Simulation summary

B1 CaTe, biaxial ε_∥ = +2%, (001) plane | DFT (r2SCAN) | energy relative to the unstrained cell 7.314 meV/atom | mean in-plane stress, positive in tension 1.767 GPa
Ti [P6/mmm, No. 191], uniaxial [1-100] strain of -0.5% | PET-OMAD-S (machine-learned potential) | energy relative to the unstrained cell 0.231 meV/atom | uniaxial stress, positive in tension -0.849 GPa
CsO [Immm, No. 71], biaxially strained by +2.4% in the (001) plane, cell otherwise fixed | PET-MAD-S 1.6 (machine-learned potential) | energy relative to the unstrained cell 5.489 meV/atom | mean in-plane stress, positive in tension 1.285 GPa
zinc blende ZnO, uniaxial [111] strain of -4.5% | revPBE | energy relative to the unstrained cell 13.03 meV/atom | uniaxial stress, positive in tension -6.878 GPa